We ran LDA on NaScS2O8 (space group #164) and found that its formation energy per atom is -2.33 eV per atom.
We ran PBEsol on the strontium ruthenium nickel silicide SrRuNiSi2 (space group #119) and found that its formation energy per atom is -0.65 eV per atom.
As measured, FeF3 (R-3c) has a formation enthalpy of -1042 kJ/mol (298 K). When rhombohedral FeF3 is calculated with r2SCAN (remark: not the ground state), the formation energy per atom is -2.57 eV per atom.
When intermetallic MnCo4Cd2In (space group #47) is calculated with AM05 (remark: doubtful: it includes the strain energy of another functional's geometry), the formation energy per atom is 0.28 eV per atom.
We ran PBEsol on the barium zinc bismuth phosphide Ba2Zn4Bi3P (space group #21) and found that its formation energy per atom is -0.39 eV per atom.
We ran optB88-vdW on Ru3Zn2Si (space group Cmmm) (remark: doubtful: it includes the strain energy of another functional's geometry) and found that its formation energy per atom is -0.13 eV per atom.
When Ga3AlN3P (space group P3m1) is calculated with r2SCAN, the formation energy per atom is -0.51 eV per atom.
When W2NbC2Si (space group Amm2) is calculated with r2SCAN, the formation energy per atom is -0.10 eV per atom.
When Ga2BP3 (space group I-4m2) is calculated with LDA (remark: doubtful: it includes the strain energy of another functional's geometry), the formation energy per atom is -0.20 eV per atom.
When the rubidium potassium niobium oxide RbK2NbO4 (space group #121) is calculated with PBEsol, the formation energy per atom is -2.20 eV per atom.
When the gallium aluminum nitride Ga5AlN6 (space group #21) is calculated with vdW-DF3-opt1 (remark: doubtful: it includes the strain energy of another functional's geometry), the formation energy per atom is -0.79 eV per atom.
When ZrPtCu2 (space group P4/mmm) is calculated with SevenNet-l3i5 (machine-learned potential), the formation energy per atom is -0.34 eV per atom.